According to MACE-MPA-0 (machine-learned potential), PbGeSiN4 (space group Pm) has a Voigt–Reuss–Hill shear modulus of 33.13 GPa, a modulus of elasticity (Hill average) of 88.91 GPa, a Poisson's ratio (Voigt–Reuss–Hill average) of 0.342, a polycrystalline P-wave velocity of 4.706 km s⁻¹, a transverse acoustic velocity v<sub>T</sub> in polycrystalline form of 2.307 km s⁻¹ and a Debye temperature (elastic) of 321.0 K.